Crystal; Symmetry; Theory; Remark; Formation enthalpy [eV per atom]
SrPd₂As₂; I4/mmm, #139; r2SCAN meta-GGA; -; -0.85
Al2In2PAsSb2; Cm; HSE06 hybrid DFT; -; -0.32
AgAuCd₂Ga₂Te₆; P1, #1; r2SCAN meta-GGA; -; -0.37
IrSiSe; P2₁/c, #14; DFT (PBEsol); -; -0.61
Mo2RhPt; Pmmm; r2SCAN meta-GGA; -; -0.26
GaAl₂Sb₃; Immm, #71; DFT-LDA; -; 0.02
W2VC3; Cm; HSE06 hybrid DFT; -; -0.17
Hf2NbBi; P4/mmm; RPA@r2SCAN; -; -0.17
ZrPt2; I4/mmm; PET-OMat-S (machine-learned potential); -; -1.02
NaMgVO₄; Cmcm, #63; DFT-LDA; doubtful: it includes the strain energy of another functional's geometry; -2.71
Ag2Zr2Zn; I4/mmm; r2SCAN meta-GGA; -; -0.12
Pd₂PtTe₆; R3̄, #148; DFT (PBEsol); -; -0.38